First-principles data

Si(100)-(2×1), with one Cl on each dimer atom, etch step (*Ge)2(*SiCl)SiCl + HCl(g) → (*Ge)(*SiCl)SiCl2 + *GeH (HCl breaking the Si-Ge back bond; Ge in place of two of the site's Si neighbours), 1.18 nm² cell | r2SCAN+rVV10 | length of the new Si-Cl bond in the product 2.06 Å | length of the new Ge-H bond in the product 1.54 Å
acac* + O* → CH3C(O)CHC(CH2)O* + OH* on the Ru(10-15) surface, acac: acetylacetonate | optB88-vdW//rev-vdW-DF2 (remark: not checked against measurements) | reaction energy (each species adsorbed separately) 0.11 eV
rutile TiO2 with 2 Ga for Ti and 1 O vacancy in 16 formula units, lowest arrangement found, stress-free, space group Cm, the ideal rutile cell's axes a ≤ b | r2SCAN+rVV10 (remark: not checked against measurements; functionals disagree on how polar it is; undoped rutile TiO2 comes out much too soft; includes local shifts around the defects) | mean polar displacement of Ti along a 0.017 Å | mean polar displacement of Ti along b 0.017 Å | mean polar displacement of Ti along c 0.030 Å
the C11b MoSi2(110) / 7.1 N atoms per nm² / C11b MoSi2(110) junction, listed from the bottom up, close-packed rows parallel | r2SCAN + Landauer transport (remark: this method missed its lab check on sharp joins of pure metals; an idealized interface; sensitive to the cell, as the crystal has few channels) | specific resistance 16.8 fΩ m² | mean electron reflection probability 65.4 % | Landauer conductance per area 0.03906 ×10¹⁵ S/m²